Simulation summary

Task: estimate the ωB97M-V//r²SCAN+rVV10 result for the reaction O-H* + HfCp(OMe)3 → O-Hf(C5H5)(OMe)2* + MeOH (HfCp(OMe)3 = (cyclopentadienyl)trimethoxohafnium) at a full inhibitor layer of aniline (bound by aniline + OH* → C6H6N* + H2O; 4.2 per nm²), less one molecule per cell, on amorphous HfO2 surface with an OH density of 6.7 nm⁻² (1.19 nm² supercell) (remark: not checked against measurements; one patch of a glass that a learned potential made).
Answer: reaction energy (from the separated reactants to the adsorbed products) -1.96 eV and reaction energy (from the separated reactants to the separated products) -1.19 eV